First-principles data

Pd₂CuSb (space group Immm); DFT (LDA); density of states within about 0.4 eV of the Fermi energy 0.445 states/eV per atom
Sb₂Te₃ (space group R3̄c), uniaxially strained by +2% along [11̄00]; DFT-r2SCAN; lattice parameter along the a axis 7.758 Å; theoretical density 5.684 g/cm3; vs experiment: unstrained Sb2Te3 (trigonal, R-3m): density 6.47 g/cm³